Calculations on carbon adatom on carbon-precovered rhodium (211) (5.6 × 10¹⁴ preadsorbed atoms/cm²) (supercell area of 1.07 nm²) with RPBE//rev-vdW-DF2 (remark: the same calculation in rev-vdW-DF2 missed its lab check on clean surfaces; the layer has a lower arrangement that the search missed) yield a formation energy (against CH4(g) and H2(g)) of 2.06 eV and a change in adsorption energy from the clean surface (positive if weaker) of 0.72 eV.

Calculations on the aqueous cleavage of the Si-H bond of Si(OH)-H on an edge of a ten-atom cage cut from silicon and capped with H, as on a (100) face (a cluster model of silicon) by F⁻ with NH4⁺ (microsolvated by 3 additional H2O, c(preassociated etchant) = 1 mol/L, associative path) with ωB97M-V/SMD//B3LYP-D4 (remark: this method missed its lab check; the change with temperature is unreliable) yield a Gibbs energy barrier at 80 °C (largest rise from the reactants or any minimum reached first) of 83.8 kJ/mol and a log10 of the Eyring rate per bond in s⁻¹ (80 °C, 1 mol/L of preassociated etchant) of 0.5.

With ωB97M-V//r2SCAN+rVV10, we obtain for the reaction TiCl4 → TiCl3* + Cl* (dissociative adsorption) on adsorbate-free β-Ga2O3(010) (1.37 nm² supercell) (remark: r2SCAN+rVV10 missed its lab check on barriers; a higher saddle may lie on the way; a lower path may exist; other bonds change too; the saddle covers only a later part of the step; the saddle covers only part of the step) a reverse barrier of 0.58 eV.

With G0W0@r2SCAN + r2SCAN+rVV10 relaxation energies, we obtain for Li_Mo in 2H-molybdenum(IV) telluride (remark: not converged with the cell's size; a charge may not be stable; not checked against measurements) a transition level above valence band (+1/0) of -0.08 eV.

With r2SCAN+rVV10, we obtain for polar orthorhombic (Pca21) Hf0.5Zr0.5O2 with Ca on 6.25% of the cation sites and compensating vacancies on 3.12% of the O sites ((001) film at -2% biaxial strain, one quasi-random Hf15Zr15Ca2O62 cell, lowest unconstrained path found for polarization reversal in 32 formula units) a volume per cation site (at the transition state) of 32.93 Å³ and a calculated band gap (at the transition state) of 4.0 eV.

With LAK on r2SCAN geometries, we obtain for an O atom (bonded to 2 In and 2 Zn at 1.96 to 2.24 Å) in amorphous In-Zn-O with In:Zn = 1:1 (defect-free, melt-quenched sample 7) (remark: such values missed their lab check; a learned potential made the glass) a quadrupole coupling C_Q of ¹⁷O of -2.65 MHz.

Calculations on randomly placed Rh atoms on Al sites in cubic aluminium (Fm-3m, No. 225) (concentration of 12.0 per 100 host sites) with DFT-PBEsol yield a shortest distance from Rh to the nearest Rh of 2.85 Å, a shortest distance from Rh to the nearest Al of 2.51 Å and a shortest distance from Al to the nearest Al of 2.59 Å.

With DFT-r2SCAN, we obtain for the Σ = 5 (210) symmetric tilt boundary about [001] in fcc copper decorated with substitutional molybdenum (GB area per Mo atom 0.14 nm², pulled perpendicular to the GB at 0 K with Poisson contraction suppressed, GBs spaced 12 Å apart in a 30-site bicrystal of minimum transverse size 3.6 Å, strain referred to the length L0 of the pure bicrystal) (remark: not fully relaxed) a radius of the largest void, to the nearest nucleus (at 27% strain) of 2.7 Å and a largest lateral slip between neighbouring atoms (at 27% strain) of 1.6 Å.

Calculations on the reaction CH3CH(CH3)OH* → CH3C(CH3)OH* + H* on Ir(111) precovered with 1.9 hfac per nm² (1.61 nm² cell, hfac: hexafluoroacetylacetonate) with harmonic transition-state theory on rev-vdW-DF2 (remark: this method missed its lab check on clean surfaces' barriers; the barrier may be too low, as DFT didn't follow the whole path; may be too fast, as any rise to the separated fragments isn't counted) yield a log10 of the forward rate constant in s⁻¹ (200 °C) of 9.2, a log10 of the forward rate constant in s⁻¹ (300 °C) of 10.1 and a log10 of the forward rate constant in s⁻¹ (400 °C) of 10.6.

Calculations on an N atom (in a molecule with no bond to the surface; bonded to H and 2 C; accepting an H bond from O, donating an H bond to O) of intact adsorbed HNEtMe on α-cristobalite SiO2(101) surface with 4.9 single silanol groups per nm² (surface concentration Γ = 0.61 nm⁻²) with r2SCAN ΔSCF on r2SCAN+rVV10 geometries (remark: not checked against measurements; at best metastable, as a reacted form is lower) yield a core-level N 1s binding-energy shift (relative to N bonded to H and 2 C in gaseous HNEtMe) of 0.79 eV, an initial-state part of the N 1s shift (relative to N bonded to H and 2 C in gaseous HNEtMe) of 1.73 eV and a final-state (screening) part of the N 1s shift (relative to N bonded to H and 2 C in gaseous HNEtMe) of -0.94 eV.

Calculations on CH on Si-terminated NbSi2(10-12) with 2.0 N atoms per nm² preadsorbed (supercell area of 1.53 nm²) with optB88-vdW//rev-vdW-DF2 (remark: the same calculation in rev-vdW-DF2 missed its lab check on clean surfaces; the surface itself rearranges; the search may have missed a lower arrangement of the layer) yield a formation energy (against CH4(g) and H2(g)) of 0.72 eV and a change in adsorption energy from the clean surface (positive if weaker) of 0.00 eV.

Calculations on the first intermediate in the aqueous cleavage of the Ge-Ge bond of Ge(GeH3)(OH)2-GeH3 (a cluster model of germanium) by HF2⁻ (no further explicit waters, etchant at 1 mol/L, associative path; at this point: adduct) with ωB97M-V/SMD//B3LYP-D4 yield a Ge-Ge Wiberg bond order (bond to the leaving group) of 0.92, an intrinsic atomic orbital charge on the central Ge of 0.98 e, an intrinsic atomic orbital charge on the leaving Ge of 0.24 e and a Ge-F Wiberg bond order (new bond) of 0.38.

Calculations on the reaction RuCp2* → Ru(cyclo[CCHCHCHCH])(Cp)* + H* on Ru(10-15) precovered with 8.9 CO per nm² (supercell area of 1.69 nm²) with RPBE//rev-vdW-DF2 (remark: it binds differently on the clean surface) yield an energy of the transition state less that on the clean surface, both relative to the gas of 4.57 eV.

Calculations on La migration by the vacancy mechanism in TiN (Fm-3m) (on Ti's site, paired with a vacancy of Ti) with PBEsol on r2SCAN geometries (remark: not checked against measurements; activation energies built on it missed their lab check) yield a migration barrier (in all three dimensions) of 3.58 eV and a top of the highest hop in which the guest moves (above the lowest guest-vacancy pair) of 2.33 eV.

Calculations on the C_O-Sn_Hf complex in monoclinic hafnium(IV) oxide (charge -1, spin 1/2, on the O site with 4 Hf at a mean 2.20 Å, about C1 symmetry, nucleus: Hf with 6 O at 2.05 to 2.28 Å and 1 C at 2.31 Å, 2.31 Å from the atom with the most spin) with r2SCAN on HSE06 geometries (remark: this charge is never the stable one) yield a net spin on the atom (in its Voronoi cell) of 0.071 electrons.

Calculations on an O vacancy with added N near the interface of monoclinic HfO2(001) on amorphous SiO2 (0.5 Å into the monoclinic HfO2 from interface 2) with HISS (remark: one site in one model; involves a charge at which the stack's own anions bond to each other; the same calculation in HSE06 missed its lab check) yield a transition level above valence band of monoclinic HfO2 (+2/+1) of 1.52 eV, a transition level above valence band of monoclinic HfO2 (+2/0) of 1.46 eV and a transition level above valence band of monoclinic HfO2 (+1/0) of 1.39 eV.

With HSE06 on r2SCAN+rVV10 geometries, we obtain for vacancy-compensated Be-doped Hf0.5Zr0.5O2 in the antipolar Pbca structure, 3.12% Be on cation sites, 1.56% V_O on O sites (in-plane cell vectors of the polar phase's (001) plane scaled by 0% biaxial strain, own orientation of lowest energy, one special quasi-random Zr16Hf15BeO63 cell) (remark: not checked against measurements) a calculated band gap (counting any defect levels) of 5.5 eV.

Calculations on one impact of a neutral 15 eV Ar atom on reconstructed F-terminated a-Al2O3 surface (θ = 0°, impact point 0.1 Å from the topmost atom, F, trajectory 0.07 Å from F sitting 1.3 Å above the top and 0.98 Å from top-level Al, T = 0 K, at the instant of maximum force on the projectile) with DFT-r2SCAN (remark: not checked against measurements; one trajectory, not a mean; a learned potential made the glass) yield a potential energy (relative to the slab at rest and the projectile far away) of 6.16 eV.

Calculations on a Zn atom (bonded to 4 O; 2.37 Å from the defect) at interstitial H (charge -1; as H on metal; nearest metals Zn at 1.6 Å, In at 1.8 Å, Zn at 2.4 Å, Zn at 2.9 Å and Zn at 3.1 Å) in amorphous In-Zn oxide (In:Zn = 1:2) with DFT-r2SCAN (remark: not checked against measurements; a learned potential made the glass; usually not the lowest form at this charge; without the cell's charged background, about 0.2 eV higher per unit of positive charge; with the core hole its sign may differ) yield an initial-state Zn 1s binding-energy shift (relative to its element's mean in the defect-free film) of 0.01 eV and an initial-state Zn 1s binding-energy shift (relative to the same atom without the defect) of 0.00 eV.

Calculations on an additional Y atom in F-doped silica glass (SiOF) with 7% F (charge 0 e, most stable site in each amorphous cell, cell-averaged) with DFT-r2SCAN (remark: not checked against measurements; the glass is a bond-switching model; charge or spin leaves the guest in some cells) yield a solution energy (against bulk Y) of 0.53 eV and a solution energy (against a free Y atom) of -3.59 eV.

Calculations on the gas-phase dissociation Pd(OH)(dmap)⁺ → Pd(OH)⁺ + dmap (dmap: 1-dimethylamino-2-propoxo) with ωB97M-V//ωB97X-D3(BJ) (remark: not checked against measurements; the double hybrid and the other functionals disagree; the ion is at best metastable) yield a dissociation energy at 0 K of 4.29 eV.

Calculations on Si at the symmetric Σ3 (111)[1-10] tilt GB in body-centered cubic W (interstitial solute, areal density 5.75 nm⁻²) with PBEsol + spin-orbit coupling + Landauer transport (remark: the same calculation in r2SCAN missed its lab check on pure metals' clean boundaries; the solute changed the boundary's structure; may not be converged) yield a specific resistance added to the clean boundary's of 0.7 fΩ m², a specific resistance of 2.14 fΩ m², a mean electron reflection probability of 62.9 % and a Landauer conductance per area of 0.2935 ×10¹⁵ S/m².

With HSE06 on r2SCAN geometries, we obtain for an In atom (bonded to 5 O; 2.97 Å from the defect) at an O vacancy (charge 0; the missing O was bonded to 2 In and 1 Zn; nearest metals In at 2.0 Å, Zn at 2.3 Å, In at 2.6 Å, Zn at 2.6 Å and In at 3.0 Å) in amorphous indium gallium zinc oxide with an atomic ratio of In:Ga:Zn = 2:1:3 (remark: such values missed their lab check, which had only other elements; a learned potential made the glass; it may ionize in a larger cell) a quadrupole coupling C_Q of ¹¹⁵In of -150 MHz.

Calculations on the recoil ejection of F from the surface of GaN(10-10), with one F on each top Ga and one H on each top N (kick along the outward normal to the F atom, which has 1 F-Ga bond to the surface and is outermost, 0.99 nm² cell at 0 K, one trajectory after a recoil of 6.153 eV) with r2SCAN molecular dynamics yield a force pulling the F back (at 7.09 fs) of 3.44 eV/Å, a force pulling the F back (at 15.47 fs) of 2.86 eV/Å, a force pulling the F back (at 24.47 fs) of 2.10 eV/Å, a force pulling the F back (at 37.97 fs) of 0.97 eV/Å, a force pulling the F back (at 52.97 fs) of 0.52 eV/Å and a force pulling the F back (at 69.47 fs) of 0.27 eV/Å.

With r2SCAN+rVV10, we obtain for a surface Pd atom (bonded to 9 Pd, and to Hf of the adsorbate; level with the adsorbate-free surface's top heavy atom; one of 2 alike) beside intact adsorbed Hf(NMe2)4 on clean (111) surface of palladium (surface concentration Γ = 0.95 nm⁻²) a shortest bond length Pd-Pd of 2.73 Å, a longest bond length Pd-Pd of 2.80 Å and a bond length Pd-Hf (to the adsorbate) of 2.75 Å.

Calculations on gaseous TeO2 (name: tellurium dioxide) with binary-encounter-Bethe (BEB) theory on Hartree-Fock orbitals with an ωB97M-V threshold (remark: not checked against measurements) yield a total electron-impact ionization cross section at 12 eV of 0.0781 Å² and a total electron-impact ionization cross section at 15 eV of 0.624 Å².

Calculations on an O atom (bonded to 1 In and 2 Ga at 1.83 to 2.11 Å) (the higher in coupling of 2 such) in amorphous In-Ga-O with In:Ga = 1:2 (defect-free, melt-quenched sample 7) with LAK on r2SCAN geometries (remark: such values missed their lab check; a learned potential made the glass) yield a quadrupole coupling C_Q of ¹⁷O of 5.18 MHz.

Calculations on AlH2(CH3)(ads) → AlH(CH3)(ads) + H(ads) on Al-terminated Ni2Al3(10-11) with optB88-vdW//rev-vdW-DF2 (remark: the same calculation in rev-vdW-DF2 missed its lab check) yield an activation barrier from the adsorbed reactant of 0.29 eV and an energy of the transition state relative to the gas-phase reactant of -1.99 eV.

Calculations on the band of the N-H stretch of NH bonded to two Si (one mode per cell) at the reacting site after the step N-H* + B2H6 → N-B2H5* + H2 on β-Si3N4(0001) with 6.0 NH2/nm² and 6.0 NH/nm² (1.5 nm² surface cell) with rev-vdW-DF2 (remark: such values missed their lab check in r2SCAN+rVV10; the product may have lower forms) yield a harmonic wavenumber of 3407 cm-1.

Calculations on calcium and hafnium co-doped AlN, hexagonal BN-like polymorph with planarity enforced, 8.33% and 8.33% of cation sites respectively (wz (0001) in-plane lattice, ε∥ = +2%, 1 SQS, Al40Ca4Hf4N48) with HSE06 on r2SCAN+rVV10 geometries (remark: not checked against measurements) yield a highest filled level relative to the wurtzite film's (aligned at the anions) of 0.79 eV and a lowest empty level relative to the wurtzite film's (aligned at the anions) of 0.01 eV.

With ωB97M-V//ωB97X-D3(BJ), we obtain for the reactant adduct of the vapor-phase abstraction step Al(CH3)3 + O → Al(CH2)(CH3)2 + OH (in the S = 1 spin state) (remark: not checked against measurements) an enthalpy at 298 K relative to the separated reactants of -156.7 kJ/mol.

Calculations on the etch step *AsH2 + *AsH → *As + AsH3(g) (AsH3 forming from AsH2 and a neighbouring AsH; once the site has reacted with 3 HCl) on In0.5Ga0.5As(110) (clean surface) (cell area 1.46 nm²) with r2SCAN+rVV10 (remark: other bonds change too; the alloy is an ordered stand-in; the initial surface may have a lower form; the product's form varies between like surfaces) yield a zero-point correction to the reaction energy (to the separated products) of -0.05 eV.